Computed values

## Au adatom on free-standing 1L 1H-MoSe₂ with one V_Mo point defect, adsorption geometry, 80-atom sheet under periodic boundary conditions
r2SCAN+rVV10 results
top filled electronic level, measured from the vacuum level on the side where the atom sits: -5.04 eV
energy of the lowest unoccupied state referenced to the atom-side vacuum level: -4.63 eV

## single Ga atom on freestanding pristine monolayer 1T-HfS₂, adsorption geometry, 48-atom sheet under periodic boundary conditions
HSE06+rVV10 on r2SCAN+rVV10 geometries results
remark: the spin state depends on the k-mesh
top filled electronic level, measured from the vacuum level on the side where the atom sits: -4.84 eV
energy of the lowest unoccupied state referenced to the atom-side vacuum level: -4.59 eV

## one Li atom on free-standing monolayer 1T-SnS2 with two S vacancies, one in each face and as close as they can be, where it lands, in a periodic sheet of 46 atoms
HSE06+rVV10 on r2SCAN+rVV10 geometries results
top filled electronic level, measured from the vacuum level on the side where the atom sits: -5.17 eV
energy of the lowest unoccupied state referenced to the atom-side vacuum level: -4.53 eV

## K/1H-WSe₂ free-standing monolayer with one Se2 double vacancy, both Se atoms of a column removed (one K atom), adsorption geometry, 79-atom sheet under periodic boundary conditions
HSE06+rVV10 on r2SCAN+rVV10 geometries results
top filled electronic level, measured from the vacuum level on the side where the atom sits: -4.24 eV
energy of the lowest unoccupied state referenced to the atom-side vacuum level: -3.38 eV

## one Ir atom on free-standing monolayer h-BN with a single B vacancy, at 4% biaxial tension, where it lands, in a periodic sheet of 71 atoms
HSE06+rVV10 on r2SCAN+rVV10 geometries results
top filled electronic level, measured from the vacuum level on the side where the atom sits: -5.86 eV
energy of the lowest unoccupied state referenced to the atom-side vacuum level: -2.49 eV

## single Al atom on freestanding 1H-WS₂ monolayer with one S vacancy in the top S layer, adsorbed state reached from the upper face, periodic substrate layer of 80 atoms
HSE06+rVV10 on r2SCAN+rVV10 geometries results
top filled electronic level, measured from the vacuum level on the side where the atom sits: -5.84 eV
energy of the lowest unoccupied state referenced to the atom-side vacuum level: -4.57 eV

## single W atom on free-standing monolayer 1H-MoS₂ with one S of the top layer substituted by O, adsorbed state reached from the upper face, periodic substrate layer of 81 atoms
r2SCAN+rVV10 results
top filled electronic level, measured from the vacuum level on the side where the atom sits: -5.00 eV
energy of the lowest unoccupied state referenced to the atom-side vacuum level: -4.38 eV

## single Rh atom on free-standing monolayer 1H-MoTe₂ with one Te of the top layer substituted by O, adsorbed state reached from the upper face, periodic substrate layer of 63 atoms
r2SCAN+rVV10 results
top filled electronic level, measured from the vacuum level on the side where the atom sits: -4.77 eV
energy of the lowest unoccupied state referenced to the atom-side vacuum level: -4.29 eV

## V single atom on pristine 2D hexagonal bilayer SiO₂, free-standing, adsorption geometry, 84-atom sheet under periodic boundary conditions
r2SCAN+rVV10 results
top filled electronic level, measured from the vacuum level on the side where the atom sits: -2.83 eV
energy of the lowest unoccupied state referenced to the atom-side vacuum level: -2.65 eV

## one Na adatom on free-standing monolayer h-BN with a Stone-Wales defect, adsorbed state reached from the upper face, periodic substrate layer of 72 atoms
HSE06+rVV10 on r2SCAN+rVV10 geometries results
remark: the atom heals the defect
top filled electronic level, measured from the vacuum level on the side where the atom sits: -3.21 eV
energy of the lowest unoccupied state referenced to the atom-side vacuum level: -1.84 eV

## one Al atom on free-standing monolayer GaSe with one Se vacancy in the upper face, where it lands from above, in a periodic sheet of 63 atoms
r2SCAN+rVV10 results
top filled electronic level, measured from the vacuum level on the side where the atom sits: -5.36 eV
energy of the lowest unoccupied state referenced to the atom-side vacuum level: -4.38 eV

## one Co atom on free-standing pristine monolayer InSe, where it lands, in a periodic sheet of 64 atoms
r2SCAN+rVV10 results
top filled electronic level, measured from the vacuum level on the side where the atom sits: -5.25 eV
energy of the lowest unoccupied state referenced to the atom-side vacuum level: -4.23 eV